Computed values

Task: estimate the RPBE result for Ir–vacancy pair on the Si sublattice in iridium monosilicide (space group Pnma, orthorhombic) (remark: the same calculation in r2SCAN missed its lab check on diffusion in compounds; the perfect crystal would probably distort at 0 K; the crystal distorts easily, so it may depend on the cell; may not be converged with the cell's size).
Answer: activation energy Q for diffusion ∥ b, defect formation energy plus migration barrier, stoichiometric compound at 300 °C 3.70 eV